Simulation summary

(100)-oriented tetragonal ordered Cd0.5Zn0.5S surface [P-4m2, #115], 5.9 Å slab by HSE06 → calculated band gap 2.93 eV
tetragonal PRuSrZn [P4/nmm, #129] by HSEsol+SOC → calculated band gap 0.00 eV